Simulation summary

r2SCAN-D4//ωB97X-D3(BJ) predicts that the gas-phase dissociative ionization e⁻ + Cu(OH)(Me-amd) → Cu(OH)⁺ + Me-amd + 2 e⁻ (Me-amd: N,N'-dimethylacetamidinato) (remark: not checked against measurements) has a 0 K thermochemical limit for the reaction of 12.08 eV. LAK on r2SCAN geometries predicts that an O atom (neighbours In at 2.12 Å (which has 4 O), In at 2.15 Å (5 O), Zn at 2.15 Å (4 O); 2.22 Å from the defect) at an O vacancy (charge +2; the missing O was bonded to 1 In, 1 Ga and 1 Zn; nearest metals In at 1.8 Å, Zn at 2.1 Å, Ga at 2.5 Å, Zn at 2.8 Å and Zn at 3.1 Å) in InGaZnO4 (amorphous, low density, 5.24 g/cm³) (remark: such values missed their lab check; a learned potential made the glass; includes a lasting rearrangement of the glass; the sign means little, as η is near 1) has a C_Q(¹⁷O) of -4.59 MHz and a ηQ of 0.83. LAK + Landauer transport gives the Si-doped (20-21)[1-210] symmetric tilt grain boundary in hcp Ru (taking the place of ruthenium atoms, 1.39 solute atoms per square nanometre) (remark: the same calculation in r2SCAN missed its lab check on pure metals' clean boundaries; may not be converged) a change in specific resistance relative to the clean grain boundary of 0.060 fΩ m², a specific resistance of 0.526 fΩ m², a R̄ of 44.2 % and a Landauer conductance per unit cross-sectional area of 0.8402 ×10¹⁵ S/m². r2SCAN meta-GGA gives a Zn atom (bonded to 4 O; 2.61 Å from the defect) at an O vacancy holding two H (charge +2; as one H on metal and a hydroxyl; the missing O was bonded to 3 Ga; nearest metals Ga at 1.8 Å, Ga at 2.4 Å, Ga at 2.8 Å, Ga at 2.9 Å and Ga at 3.1 Å) in a-In–Ga–Zn–O with cation ratio In:Ga:Zn = 1:4:1 (remark: such values missed their lab check; a learned potential made the glass; the sign means little, as η is near 1) a ⁶⁷Zn C_Q of 16.4 MHz and a ηQ of 0.90. HSE06 hybrid DFT gives Zr5SiSb3 (P6_3/mcm, No. 193) (crystal structure from r2SCAN) a ballistic-limit conductance per cross-sectional area, current crossing the (0001) plane of 0.335 ×10¹⁵ S/m², a ballistic-limit conductance per cross-sectional area, current crossing the (10-10) plane of 0.225 ×10¹⁵ S/m², a ballistic-limit conductance per cross-sectional area, current crossing the (11-20) plane of 0.225 ×10¹⁵ S/m² and a ballistic-limit conductance per cross-sectional area, current crossing the (10-11) plane of 0.294 ×10¹⁵ S/m². RPBE predicts that a single adatom of Ta at a step of type A (square microfacet) on Co(0001) (remark: the same calculation in r2SCAN+rVV10 missed its lab check on metal adatoms) has an adsorption energy at the base of the step, with respect to an isolated atom (negative means binding) of -6.847 eV. PBEsol ΔSCF on r2SCAN+rVV10 geometries gives a Si atom (bonded to O and 3 C) of intact adsorbed SiMe3(OH) on bare Si(100), with buckled dimers (p(2×2)) (coverage 0.85 per nm²) (remark: not checked against measurements; at best metastable, as a reacted form is lower) a core-level Si 2p3/2 binding-energy shift (relative to Si bonded to O and 3 C in gaseous SiMe3(OH)) of 0.50 eV. LAK with a full core hole on r2SCAN geometries predicts that an O atom (neighbours Zn at 1.88 Å (which has 4 O), Zn at 1.91 Å (4 O), In at 2.07 Å (5 O); 3.73 Å from the defect) at an O vacancy (charge 0; the missing O was bonded to 3 In; nearest metals In at 2.0 Å, Zn at 2.2 Å, In at 2.4 Å, In at 2.5 Å and In at 2.9 Å) in a-In–Ga–Zn–O with cation ratio In:Ga:Zn = 5:1:3 (remark: such values missed their lab check; a learned potential made the glass; the structure isn't a minimum in HSE06; it may ionize in a larger cell) has a shift in the O K-edge absorption threshold with respect to the same atom without the defect of -0.33 eV and a shift of the intensity-weighted mean energy of the O K-edge absorption vs. the same atom with the defect absent of 0.07 eV. RPBE//rev-vdW-DF2 predicts that the step in which adsorbed BH3 and adsorbed I react to give adsorbed BH2 and adsorbed HI on Mo(110) (remark: not checked against measurements) has a reaction energy at infinite separation of the adsorbed species of 2.17 eV. LAK ΔSCF on r2SCAN geometries predicts that an O atom (neighbours Zn at 1.99 Å (which has 4 O), Zn at 2.07 Å (5 O), In at 2.13 Å (4 O), In at 2.16 Å (4 O); 2.43 Å from the defect) at an O vacancy (charge 0; the missing O was bonded to 4 In; nearest metals In at 2.0 Å, In at 2.0 Å, In at 2.5 Å, In at 3.0 Å and Zn at 3.4 Å) in a-In–Ga–Zn–O with cation ratio In:Ga:Zn = 10:1:1 (remark: not checked against measurements; a learned potential made the glass; it may ionize in a larger cell) has a ΔEB(O 1s) with respect to the pristine-film O average of 0.22 eV. DFT-LDA gives wurtzite GaN with Lu on 8.33% of the cation sites ((0001) film at +1% biaxial strain, one quasi-random Ga44Lu4N48 cell) (remark: not checked against measurements) an electromechanical coupling factor kt² of 4.4 %. r2SCAN meta-GGA gives sulfur adsorption system on bcc tungsten (110) with one adsorbed atom per cell (slab supercell with a 114 Å² surface area per side) a mean W-S nearest-neighbour distance for bonds between added atoms and the substrate of 2.44 Å. r2SCAN+rVV10 gives the etch step *AlCl + *Cl → AlCl2(g) (the Al is an adatom, and takes Cl from the terrace) on NiAl(110) with 1.1 Cl per nm² on its terrace (0.92 nm² cell) (remark: not checked against measurements; the open-shell product is less sure) an energy of reaction with the products at infinite separation of 2.86 eV and a ΔE_des of the gaseous product of 3.19 eV. transition-state theory on HSE06-D3(BJ)//r2SCAN+rVV10 gives the reaction O-H* + Ru(tmm)(CO)3 → O-Ru(CO)3(tmm·H)* (Ru(tmm)(CO)3 = tricarbonyl(trimethylenemethane)ruthenium) at a full inhibitor layer of 3-hexyne (bound by hexyne + H* → C6H11*; 2.5 per nm²), less one molecule per cell, on amorphous HfO2 film surface with an areal OH density of 6.7/nm² (supercell area 1.19 nm², p_gas = 10 Pa) (remark: not checked against measurements; from a constrained structure, not a true saddle; one patch of a glass that a learned potential made; the product can fall back, so it assumes a further step that takes 1 s; the true top may be higher; with estimated vibrations) a log10 of the net turnover frequency in s⁻¹ at 150 °C, neglecting competing reactions of -13.0, a log10 of the net turnover frequency in s⁻¹ at 250 °C, neglecting competing reactions of -13.3 and a log10 of the net turnover frequency in s⁻¹ at 350 °C, neglecting competing reactions of -13.5. ωB97M-V//ωB97X-D3(BJ) gives the reaction C2H4(g) + e⁻ → C2H3⁻(g) + H(g) (parent molecule: ethylene) (remark: not checked against measurements) a 0 K thermochemical limit for the reaction of 4.00 eV. HSE06 hybrid DFT gives NbOsTe4 (Pmn2_1, No. 31) (r2SCAN-relaxed structure, a < b < c) (remark: without dispersion, so weakly bound layers or chains may lie too far apart) a mean Fermi velocity vF of 3.47 ×10⁵ m/s. scalar-relativistic CCSD(T) gives an isolated Y⁰–Zr⁰ atom pair (zero of energy at infinitely separated atoms, lowest electronic state obtained) (remark: not checked against measurements) a pair potential V(r) at r = 1 Å of 203.7 eV, a pair potential V(r) at r = 1.1 Å of 132.9 eV, a pair potential V(r) at r = 1.2 Å of 86.57 eV, a pair potential V(r) at r = 1.3 Å of 56.68 eV, a pair potential V(r) at r = 1.4 Å of 36.84 eV and a pair potential V(r) at r = 1.5 Å of 23.61 eV. ωB97M-V//ωB97X-D3(BJ) gives the gas-phase dissociative ionization e⁻ + HfH2F → HfH2 + F⁺ + 2 e⁻ (remark: not checked against measurements; a structure keeps a stray imaginary mode; spin-contaminated) a 0 K thermochemical limit for the reaction of 24.46 eV. HSE06 (relaxed in HSE06) predicts that interstitial H in amorphous Ga-Zn-O with an Ga/Zn atomic ratio of 5/1 (Fermi level at the conduction band edge, relative to ½H2) (remark: a learned potential made the glass; not checked against measurements; some of its traps are shallow in r2SCAN, and may ionise in a larger cell) has a σ(E_f) over sites, q = -1 of 0.30 eV. r2SCAN+rVV10//rev-vdW-DF2 gives bond scission in MoO2(HCl)(NH)* to give MoO2(NH)* and HCl* on a β-Mo2N(001) slab terminated by Mo and N atoms (remark: this method puts whole depositions too far uphill) a reaction energy at infinite separation of the adsorbed species of -0.10 eV. r2SCAN+rVV10 with PBEsol's Born charges and ε∞ gives perovskite SrTiO3 with 1 Ti replaced by Hf in a supercell of 4 formula units (+2% biaxially strained (001) layer, P1 symmetry, pseudocubic setting with a ≤ b, single domain, fixed cell at 0 K) (remark: this method missed its lab check; for one orientation of the dopants; seems to include a switch that may be irreversible; the cell is polar, so this may be a frozen ferroelectric's response; r2SCAN+rVV10 missed a lab check of how strain shifts anatase's soft mode; omits the quantum motion that keeps real SrTiO3 non-polar) a field-induced polarization perpendicular to the film at 1 MV/cm, for the softer field polarity of 20.00 μC cm⁻² and a capacitive energy density at 1 MV/cm (E ⊥ film plane, softer bias direction) of 2.51 J/cm³. HSE06 (partly with r2SCAN force constants) + T-matrix and Boltzmann transport gives a Ru(Al) center in corundum (Al2O3) (-1 charge state, excluding phonon scattering by free carriers, isotropic average) (remark: the same calculation in r2SCAN missed its lab check on dopants that give free carriers; the defect's scattering is probably a little low) a κph (T = 300 K, n_def = 1 × 10¹⁷ cm⁻³) of 37.3 W/(m K), a phonon thermal conductivity at 300 K and a defect density of 1 × 10¹⁸ cm⁻³ of 37.2 W/(m K), a κL at 300 K with 1 × 10¹⁹ defects/cm³ of 35.9 W/(m K), a lattice thermal conductivity κL (300 K, 1e20 defects/cm³) of 28.6 W/(m K) and a lattice thermal conductivity κL (300 K, 1e21 defects/cm³) of 14.8 W/(m K). ωB97M-V//ωB97X-D3(BJ) gives the TaCl + Br⁺ + 2e⁻ channel in the electron ionization of gas-phase TaClBr (remark: not checked against measurements; includes a large, rough spin-orbit shift; a ground state's spin is unsure) a 0 K thermochemical limit for the reaction of 15.87 eV. B2GP-PLYP-D3(BJ)//ωB97X-D3(BJ) predicts that the gas-phase dissociative ionization e⁻ + CoHCl2 → CoHCl⁺ (rearranged) + Cl + 2 e⁻ (remark: not checked against measurements; spin-contaminated) has a 0 K thermochemical limit for the reaction of 10.67 eV. ωB97X-D3(BJ) gives gaseous B(CO) (name: carbonylboron) a B–C separation of 1.410 Å. ωB97M(2)//PBE0-D3(BJ) predicts that the gas-phase reaction Hf(NMe2)3(NEtMe) → Hf(NHMe)(NMe2)3 + C2H4 (remark: not checked against measurements) has an enthalpy change of the reaction at 298 K of 90.5 kJ mol⁻¹. RPBE//rev-vdW-DF2 gives an adlayer of PF3 on Si-terminated IrSi(011) (axes b < a < c) (1.57 nm² cell) (remark: not checked against measurements) an average adsorption energy per adsorbate at a coverage of 4.4 nm⁻² (negative if bound) of -0.45 eV and an average adsorption energy per adsorbate at a coverage of 5.1 nm⁻² (negative if bound) of -0.35 eV. r2SCAN+rVV10 gives an Al(N)3 dangling-bond defect near the interfaces of Si3N4 with the polar faces of Al0.25Ga0.75N (0.7 Å into the Al0.25Ga0.75N from interface 1, the metal face, (0001), of Al0.25Ga0.75N against Si3N4, total charge 0, reaction: among the atoms of Al-H + HF, a step that breaks Al-H and N-H and forms H-H) (remark: one path at one site in one model; not checked against measurements) a reaction energy of -0.17 eV. r2SCAN meta-GGA predicts that a Zn atom (bonded to 4 O; 2.27 Å from the defect) at an O vacancy (charge +2; the missing O was bonded to 2 Ga and 2 Zn; nearest metals Ga at 1.8 Å, Zn at 2.3 Å, Zn at 2.6 Å, Ga at 2.6 Å and Zn at 3.0 Å) in amorphous Ga-Zn mixed oxide with a molar Ga-to-Zn ratio of 2:1 (remark: not checked against measurements; a learned potential made the glass; includes a lasting rearrangement of the glass; without the cell's charged background, about 0.2 eV higher per unit of positive charge; with the core hole its sign may differ) has an initial-state zinc 1s core-electron binding energy minus its mean value in the film without defects of 0.63 eV and an initial-state contribution to the Zn 1s binding energy shift, referenced to the same atom with no defect present of 0.25 eV. TASK on r2SCAN geometries gives InAs:Sn (F-43m, N_Sn = 6.6×10²⁰ cm⁻³, 3.7% of In sites) (periodic doping, neutral charge state, lattice vectors held at pristine r2SCAN+rVV10 values, SOC off) (remark: not checked against measurements) a dopant-induced VB edge shift (host-core reference) of -0.041 eV, a band-unfolding weight of the VBM state of 99 %, a tin character of the valence band edge of 0.6 %, a CBM shift upon doping, with host-core alignment of -0.152 eV, an unfolded weight at the conduction band edge Ec of 92 % and a Sn character at the bottom of the conduction band of 5.3 %. r2SCAN ΔSCF on r2SCAN+rVV10 geometries gives a C atom (bonded to 3 H and S) of intact adsorbed MeSO3H on dehydrated a-SiO2 surface carrying free OH groups (1.4 per nm²) alongside strained, exposed Si atoms (coverage = 0.69/nm2) (remark: not checked against measurements; one small patch, and a learned potential made the glass; the surface is metastable, as it has a lower form; at best metastable, as a reacted form is lower) a C 1s core-level shift relative to C bonded to 3 H and S in gas-phase MeSO3H of 0.09 eV, an initial-state part of the C 1s shift (relative to C bonded to 3 H and S in gaseous MeSO3H) of 0.98 eV and a final-state (screening) part of the C 1s shift (relative to C bonded to 3 H and S in gaseous MeSO3H) of -0.89 eV. r2SCAN meta-GGA predicts that strontium-doped ZrO2 in the polar Pca2_1 phase, Sr on 6.25% of cation sites with compensating V_O on 3.12% of O sites ((001) film with εxx = εyy = -2% in the film plane, one quasirandom Zr30Sr2O62 supercell, monodomain, index 1 for the long axis, index 3 for the polarization direction relative to fluorite) (remark: not checked against measurements) has an elastic modulus C44 of 84 GPa, an elastic modulus C55 of 79 GPa and an elastic modulus C66 of 110 GPa.